Si-Si cleavage by F⁻(aq) in SiGe modeled as the Si(GeH$_3$)$_2$(OH)-SiH$_3$ cluster, explicit solvation by 3 further H2O, 1 mol dm⁻³ etchant, by an associative mechanism / ωB97M-V/SMD//B3LYP-D4 (remark: this method missed its lab check) / E$_{elec}$(RC) rel. to isolated reactants -49.5 kJ/mol / electronic energy of the Si–F bond-forming first transition state with respect to the separated reactants -35.1 kJ/mol / ΔE$_{el}$ (separated reactants → INT1 adduct) -43.8 kJ/mol / ΔE$_{el}$(TS2, Si–Si cleavage) vs. separated reactants 6.4 kJ/mol / electronic energy of the bond-cleaved second intermediate (new substituent at the center) measured from the reactants at infinite separation -7.2 kJ/mol / electronic energy change from the separated reactants to transition state 3 (hydrogen transfer) 0.6 kJ/mol
trigonal YOF, Ga atom occupying an Y lattice site (Ga$_\text{Y}$) / r²SCAN with HSE06 band edges (remark: the host's gap may be too narrow; the carriers probably lie mostly on the host's atoms) / transition level (0/-2) above E$_v$ 4.98 eV / transition level (0/-2) below E$_c$ 1.66 eV
amorphous 4:2:3 indium-gallium-zinc oxide, In atom (with a share of the trapped electrons; neighbours O at 2.10, 2.25 and 2.25 Å; nearest metal Zn at 2.67 Å; 2.65 Å from the defect) at interstitial H (charge -1; as a hydroxyl; nearest metals Zn at 2.5 Å, In at 2.5 Å, In at 2.5 Å, In at 2.7 Å and Zn at 2.9 Å) / LAK on r²SCAN geometries (remark: such values missed their lab check, which had only other elements; a learned potential made the glass; it may ionize in a larger cell; metals trap two of the electrons, and in HSE06 such forms are almost never as stable as charge +1) / ¹¹⁵In quadrupole coupling C_Q (eQV_zz/h) -380 MHz / quadrupolar asymmetry parameter η$_Q$ 0.69
single gas-phase pair of neutral Ga and Hf atoms, lowest state identified, negative values mean the hafnium end is negative / scalar-relativistic r²SCAN / electric dipole moment μ(r = 2.4 Å) 1.41 D
polar Pca2₁ HfO$_2$ containing Ba on 3.12% of cation sites together with compensating O-site vacancies on 1.56% of O sites, lattice-matched to the polar phase's (111) plane under +1% biaxial strain, own minimum-energy orientation, cation disorder from a single Hf$_{31}$BaO$_{63}$ SQS / PBEsol (remark: not checked against measurements) / ΔE relative to the polar Pca2_1 film 0.0 meV per formula unit
the first intermediate in the aqueous cleavage of the Si-O bond of Si(OSiH3)3-OH (a cluster model of SiO2) by NH3, 3 further explicit waters, etchant at 1 mol/L, associative path; at this point: adduct / B3LYP-D4/C-PCM / length of the Si–O bond to the leaving group 1.651 angstrom / Si–N distance to the incoming group 2.007 angstrom / angle of the new bond relative to the bond to the leaving group 90 degrees
gas-phase reaction BCl2I → BCl2 + I / ωB97M-V//PBE0-D3(BJ) (remark: not checked against measurements) / ΔH$_{diss}$(298 K) of the bond 327.2 kJ/mol / ΔG (298 K, 1 bar) 288 kJ/mol / ΔG (500 K, 1 bar) 261 kJ/mol / ΔG (700 K, 1 bar) 234 kJ/mol
ligand-exchange pathway from WF$_6$ + SiH$_2$I$_2$ to WF$_5$I + SiH$_2$FI in the gas phase / ωB97M-V//ωB97X-D3(BJ) (remark: not checked against measurements) / singlet TS enthalpy relative to isolated reactants (T = 298 K) 124.9 kJ/mol
non-crystalline Si$_3$N$_4$ with 4.3 surface NH$_2$ and 4.3 surface NH per square nanometer, reaction NH2* + iPrOH → OiPr* + NH3 (iPrOH = isopropanol), 1.16 nm² periodic slab, gas held at 10 Pa / transition-state theory on rev-vdW-DF2//r²SCAN+rVV10 (remark: this method missed its lab check on sticking probabilities; its edge-sharing tetrahedra may be unusually reactive; one patch of a glass that a learned potential made; the slab has a lower form; with estimated vibrations) / decadic logarithm of the rate coefficient in s⁻¹ for reaction out of the adsorbed state at 250 °C -1.8
wurtzite Al0.67Sc0.33N with Y on 16.7% of the cation sites, (0001) film at -2% biaxial strain, one quasi-random Al24Sc16Y8N48 cell / r2SCAN (remark: not checked against measurements) / piezoelectrically stiffened longitudinal sound velocity along the c axis 7.94 km/s
Ru(0001) with a quarter monolayer of atomic oxygen adsorbed at hcp hollows in a (2×2) arrangement, surface O atom (bonded to 3 Ru, and to Mo of the adsorbate; 0.2 Å above the adsorbate-free surface's top heavy atom) beside reacted Mo(C6H6)2 (split into C6H6Mo (on O and Ru) and C6H6 (with no bond to the surface)), surface concentration Γ = 0.99 nm⁻² / RPBE ΔSCF on r²SCAN+rVV10 geometries (remark: its lab check passed, but had no case like this; other products may be lower) / binding energy of the O 1s photoemission line (zero at the Fermi level, calibrated using one measured line) 530.80 eV
dissociative attachment process e + GaH$_2$Cl → Cl + GaH$_2$⁻ in the gas phase / ωB97M-V//ωB97X-D3(BJ) (remark: not checked against measurements) / thermodynamic energy threshold E$_{thr}$ at 0 K 3.37 eV